amorphous In-Ga-Zn oxide (In:Ga:Zn = 3:2:1), O atom (bonded to 2 In and 1 Zn; 3.55 Å from the defect) at interstitial H (charge -1; as a hydroxyl; nearest metals Ga at 2.4 Å, In at 2.8 Å, In at 2.9 Å, In at 3.1 Å and Ga at 3.1 Å) / LAK on r²SCAN geometries (remark: such values missed their lab check; a learned potential made the glass; metals trap two of the electrons, and in HSE06 such forms are almost never as stable as charge +1; includes a lasting rearrangement of the glass) / ¹⁷O C_Q 3.58 MHz
the reaction CH2CCHCCH* → CH2CCHC* + CH* on Ni/Si-terminated NiSi(111) / harmonic transition-state theory on RPBE//rev-vdW-DF2 (remark: the saddle has no imaginary mode on a rigid slab; a much lower path may exist) / base-10 logarithm of the forward reaction rate constant in s⁻¹ at 200 °C -10.7 / base-10 logarithm of the forward reaction rate constant in s⁻¹ at 300 °C -6.6 / base-10 logarithm of the forward reaction rate constant in s⁻¹ at 400 °C -3.7 / base-10 logarithm of the per-site reverse rate constant in s⁻¹ at 300 °C and unit coverages -0.6 / log10 of the reactive sticking coefficient at 300 °C -0.3
bare Cu(111), reaction 2 C6H5S* → (C6H5S)2 at a full inhibitor layer of benzenethiol (bound by PhSH → C6H5S* + ½ H2; 5.4 per nm²), 1.48 nm² cell / transition-state theory on optB88-vdW//r²SCAN+rVV10 (remark: r2SCAN+rVV10 missed its lab check on layers' densities and losses; from a constrained structure, not a true saddle; the loss may only thin the layer; with estimated vibrations) / lg(r<sub>net</sub> / s⁻¹) per site, competing pathways excluded, T = 150 °C -5.7 / lg(r<sub>net</sub> / s⁻¹) per site, competing pathways excluded, T = 250 °C -2.0 / lg(r<sub>net</sub> / s⁻¹) per site, competing pathways excluded, T = 350 °C 0.5 / lg(r<sub>net</sub> / s⁻¹) per site, competing pathways excluded, T = 450 °C 2.3
gas-phase reaction SeMe(NH2) → SeMe + NH2 / a collision-limit estimate on PBE0-D3(BJ) (remark: not checked against measurements) / log10 of the upper limit to the high-pressure-limit rate constant (s⁻¹) at 200 °C -8.3 / log10 of the upper limit to the high-pressure-limit rate constant (s⁻¹) at 300 °C -3.8 / log10 of the upper limit to the high-pressure-limit rate constant (s⁻¹) at 400 °C -0.6
In-Ga-Zn oxide (amorphous, 1:1:2 metal atomic ratio), In atom (bonded to 4 O at 1.99 to 2.11 Å), defect-free, quenched sample 1 / HSE06 on r²SCAN geometries (remark: such values missed their lab check, which had only other elements; a learned potential made the glass) / ¹¹⁵In C_Q -360 MHz
zinc-blende SiGe (F-43m), interstitial Ge, an ordered alloy, charge +2, atom: Ge with 4 Si at 2.52 to 2.53 Å and 6 Ge at 2.86 Å, part of the defect / HSE06 ΔSCF on r²SCAN geometries (remark: such values missed their lab check; one k-point can split like atoms by about 0.3 eV) / Ge 2p core-level shift relative to the perfect crystal 1.67 eV
N occupying the oxygen site in amorphous 2:1:2 In-Ga-Zn oxide, mean over sites / r²SCAN (remark: a learned potential made the glass; not checked against measurements, and a related check on crystals missed; the RPA puts such levels lower in energy) / transition level (-/+) below E<sub>c</sub> 0.47 eV
α-cristobalite SiO<sub>2</sub> (101) with silanol number α<sub>OH</sub> = 4.9 nm⁻² (single silanols), N atom (in C12H31AlN3; bonded to 2 C and Al; accepting an H bond from O) of reacted Al(NEt2)3 (turned into C12H31AlN3 (with H from the slab, on O)), coverage 0.61 per nm² / HSE06 ΔSCF on r²SCAN+rVV10 geometries (remark: its lab check passed, but had no case like this; other products may be lower) / N 1s core-electron binding energy (CEBE) from the adsorbate-free substrate's vacuum level on a scale anchored to one measured line 403.53 eV
gas-phase dissociative electron attachment e⁻ + BCl2(NEt2) → BCl2 + NEt2⁻ / r²SCAN-D4//ωB97X-D3(BJ) (remark: not checked against measurements) / E<sub>th</sub> (thermochemical, 0 K) 4.34 eV
HfO2 (Pca21), Pd on Hf's site / DD-RSH-CAM / nearest-neighbour Pd–O distance, charge state -4 2.06 Å / Pd off-site displacement, q = -4 1.15 Å
Mg in place of one Pd atom in the top plane of the Pd(111) surface / BEEF-vdW on rescaled rev-vdW-DF2 geometries (remark: the same calculation in rev-vdW-DF2 missed its lab check on pure metals) / E<sub>f</sub>(Mg_Pd) with respect to solid Mg and Pd -2.10 eV / E<sub>seg</sub> (vs. equivalent site 4.5 Å deep, negative when this site is preferred) 0.08 eV
the reaction HCHO* → CH2* + O* on Mo(321) / rev-vdW-DF2 (remark: this method missed its lab check) / activation energy from the adsorbed reactant 0.22 eV / E<sub>TS</sub> − E(gas-phase reactant) -2.30 eV
third transition structure along the aqueous pathway for H<sub>3</sub>PO<sub>4</sub>-facilitated Si–N scission by water in silicon nitride modeled as a Si(NH<sub>2</sub>)F<sub>2</sub>-NH<sub>2</sub> cluster, 3 further explicit waters, etchant at 1 mol/L, associative path; at this point: Si-O forms / ωB97M-V/SMD//B3LYP-D4 / Si–N(leaving group) Wiberg bond index 0.53 / partial charge on the central Si from IAO population analysis 1.95 e / partial charge on the leaving nitrogen from intrinsic atomic orbital analysis -0.78 e / Si-O WBO (bond being formed) 0.09
gaseous Pt(CO)2(NH3)⁺, doublet, cation of: amminedicarbonylplatinum / ωB97X-D3(BJ) / ZPE 1.506 eV
cleavage of hydrogen from surface-bound CH<sub>3</sub>N, with CH<sub>2</sub>N and H both staying adsorbed, on Mo<sub>3</sub>Si(110) terminated by silicon / optB88-vdW//rev-vdW-DF2 (remark: not checked against measurements) / energy change of the surface reaction, each species adsorbed on its own 0.59 eV
substitutional N on the O site in amorphous Ga-Zn-O (Ga:Zn = 1:5), at an O site originally bonded to Ga at 1.84 Å, Zn at 1.96 Å, Zn at 2.06 Å, Zn at 2.15 Å / HISS (remark: a learned potential made the glass; not checked against measurements, and a related check on crystals missed; one site in one model) / transition level (-/+) below E<sub>c</sub> 1.92 eV / transition level (-/+) above E<sub>v</sub> 1.48 eV